Computed values

crystal & symmetry & case & theory & calculated band gap [eV] \\
\hline
La$_{3}$O$_{8}$ & P$\bar{3}$1m, trigonal & - & BLYP+U+SOC & 0.00 \\
Ca$_{2}$Pd(10$\bar{1}$0) surface & P$\bar{6}$2m, hexagonal & 20.5 Å film & HSE03+SOC & 0.00 \\
Au$_{2}$Ag$_{3}$(10$\bar{1}$1) surface & R$\bar{3}$m, rhombohedral & 9.9 Å film & HSE06 & 0.00 \\
HfV$_{2}$P & Cmcm, orthorhombic & - & HISS & 0.00 \\